First-principles data

Within DFT-r2SCAN, chalcopyrite AlCuS2 is found to have a density of 3.50 g/cm³, an energy above competing phases of -62 meV/atom and a cohesive energy of 4.32 eV/atom. In experiments on it, the density is 3.47 g/cm³ (chalcopyrite).